According to r²SCAN, Cl at the Cu/TaN coincidence phase boundary, (111) plane of Cu against the Ta-terminated (0001) plane of WC-type TaN (0.66 nm² of interface per solute atom, surface cell ratio 4:3, relative rotation 30°, residual TaN strain -0.6% / -0.6%) (remark: not checked against measurements; an idealized interface, with no sites tried inside the TaN; the host has moments that may be an artifact; the conductor would break within itself first) has an E_seg,FS (solute, bulk Cu substitutional site to TaN fracture surface, negative if bound) of -5.45 eV.